First-principles data

With RPBE, we obtain for SrNi₂Ge (space group P6₃/mmc) (remark: not checked against measurements) a ballistic-limit conductance per cross-sectional area, current crossing the (0001) plane of 0.208 ×10¹⁵ S/m², a ballistic-limit conductance per cross-sectional area, current crossing the (101̄0) plane of 0.853 ×10¹⁵ S/m², a ballistic-limit conductance per cross-sectional area, current crossing the (112̄0) plane of 0.832 ×10¹⁵ S/m², a ballistic-limit conductance per cross-sectional area, current crossing the (101̄1) plane of 0.811 ×10¹⁵ S/m² and a mean ballistic G/A, averaged over all planes of 0.679 ×10¹⁵ S/m².
With r²SCAN + spin-orbit coupling, we obtain for LaTe3 (space group Cmcm) (r2SCAN structure, axes a < c < b) (remark: without dispersion, so weakly bound layers or chains may lie too far apart) a ballistic-limit conductance per cross-sectional area, current crossing the (001) plane of 0.456 ×10¹⁵ S/m², a ballistic-limit conductance per cross-sectional area, current crossing the (100) plane of 0.456 ×10¹⁵ S/m², a ballistic-limit conductance per cross-sectional area, current crossing the (010) plane of 0.0134 ×10¹⁵ S/m², a ballistic-limit conductance per cross-sectional area, current crossing the (110) plane of 0.450 ×10¹⁵ S/m², a ballistic-limit conductance per cross-sectional area, current crossing the (101) plane of 0.379 ×10¹⁵ S/m² and a ballistic-limit conductance per cross-sectional area, current crossing the (011) plane of 0.450 ×10¹⁵ S/m².
Calculations on BaAlGe (space group P-6m2) (r2SCAN structure) with HSE06 hybrid DFT (remark: the lattice has imaginary phonons at 295 K in one or more functionals) yield a ballistic-limit conductance per cross-sectional area, current crossing the (0001) plane of 0.222 ×10¹⁵ S/m², a ballistic-limit conductance per cross-sectional area, current crossing the (101̄0) plane of 0.375 ×10¹⁵ S/m², a ballistic-limit conductance per cross-sectional area, current crossing the (112̄0) plane of 0.370 ×10¹⁵ S/m² and a ballistic-limit conductance per cross-sectional area, current crossing the (101̄1) plane of 0.336 ×10¹⁵ S/m².
Calculations on paolovite (Pd₂Sn) (r2SCAN structure, axes b < a < c) with DFT (PBEsol) yield a ballistic-limit conductance per cross-sectional area, current crossing the (001) plane of 0.462 ×10¹⁵ S/m², a ballistic-limit conductance per cross-sectional area, current crossing the (100) plane of 0.539 ×10¹⁵ S/m², a ballistic-limit conductance per cross-sectional area, current crossing the (010) plane of 0.565 ×10¹⁵ S/m², a ballistic-limit conductance per cross-sectional area, current crossing the (110) plane of 0.567 ×10¹⁵ S/m², a ballistic-limit conductance per cross-sectional area, current crossing the (101) plane of 0.502 ×10¹⁵ S/m² and a ballistic-limit conductance per cross-sectional area, current crossing the (011) plane of 0.544 ×10¹⁵ S/m².
Calculations on Zr₂Al (space group I4/mcm) with r²SCAN + spin-orbit coupling (remark: not checked against measurements) yield a ballistic-limit conductance per cross-sectional area, current crossing the (001) plane of 0.637 ×10¹⁵ S/m², a ballistic-limit conductance per cross-sectional area, current crossing the (100) plane of 0.494 ×10¹⁵ S/m², a ballistic-limit conductance per cross-sectional area, current crossing the (110) plane of 0.499 ×10¹⁵ S/m², a ballistic-limit conductance per cross-sectional area, current crossing the (101) plane of 0.647 ×10¹⁵ S/m², a ballistic-limit conductance per cross-sectional area, current crossing the (111) plane of 0.620 ×10¹⁵ S/m² and a mean ballistic G/A, averaged over all planes of 0.581 ×10¹⁵ S/m².
With LAK, we obtain for D011 Al₃Ni (r2SCAN structure, axes c < a < b) a ballistic-limit conductance per cross-sectional area, current crossing the (111) plane of 0.480 ×10¹⁵ S/m².
With r2SCAN meta-GGA, we obtain for Ba₃Al₂Sn₂ (space group Immm) (r2SCAN structure, axes a < b < c) a ballistic-limit conductance per cross-sectional area, current crossing the (001) plane of 0.0456 ×10¹⁵ S/m², a ballistic-limit conductance per cross-sectional area, current crossing the (100) plane of 0.196 ×10¹⁵ S/m², a ballistic-limit conductance per cross-sectional area, current crossing the (010) plane of 0.149 ×10¹⁵ S/m², a ballistic-limit conductance per cross-sectional area, current crossing the (110) plane of 0.188 ×10¹⁵ S/m², a ballistic-limit conductance per cross-sectional area, current crossing the (101) plane of 0.192 ×10¹⁵ S/m² and a ballistic-limit conductance per cross-sectional area, current crossing the (011) plane of 0.145 ×10¹⁵ S/m².
Calculations on Ga (space group Cmcm) (r2SCAN structure, axes a < c < b) with r²SCAN + spin-orbit coupling (remark: the lattice has imaginary phonons at 295 K in one or more functionals) yield a ballistic-limit conductance per cross-sectional area, current crossing the (111) plane of 1.08 ×10¹⁵ S/m².
With r²SCAN + spin-orbit coupling, we obtain for LaIrSi (space group P2₁3) (r2SCAN structure) a ballistic-limit conductance per cross-sectional area, current crossing the (001) plane of 0.186 ×10¹⁵ S/m², a ballistic-limit conductance per cross-sectional area, current crossing the (110) plane of 0.203 ×10¹⁵ S/m² and a ballistic-limit conductance per cross-sectional area, current crossing the (111) plane of 0.213 ×10¹⁵ S/m².
Calculations on TaRhP (space group Pnma) (r2SCAN structure, axes b < a < c) with HSE06 hybrid DFT yield a ballistic-limit conductance per cross-sectional area, current crossing the (111) plane of 0.455 ×10¹⁵ S/m².
With r²SCAN + spin-orbit coupling, we obtain for CaAg₂Ge₂ (space group I4/mmm) (r2SCAN structure) a ballistic-limit conductance per cross-sectional area, current crossing the (001) plane of 0.557 ×10¹⁵ S/m², a ballistic-limit conductance per cross-sectional area, current crossing the (100) plane of 0.422 ×10¹⁵ S/m², a ballistic-limit conductance per cross-sectional area, current crossing the (110) plane of 0.441 ×10¹⁵ S/m², a ballistic-limit conductance per cross-sectional area, current crossing the (101) plane of 0.450 ×10¹⁵ S/m² and a ballistic-limit conductance per cross-sectional area, current crossing the (111) plane of 0.445 ×10¹⁵ S/m².
Calculations on SrCu₄As₂ (space group R3̄m) (r2SCAN structure) with LAK yield a ballistic-limit conductance per cross-sectional area, current crossing the (0001) plane of 0.185 ×10¹⁵ S/m², a ballistic-limit conductance per cross-sectional area, current crossing the (101̄0) plane of 0.232 ×10¹⁵ S/m², a ballistic-limit conductance per cross-sectional area, current crossing the (112̄0) plane of 0.227 ×10¹⁵ S/m² and a ballistic-limit conductance per cross-sectional area, current crossing the (101̄1) plane of 0.236 ×10¹⁵ S/m².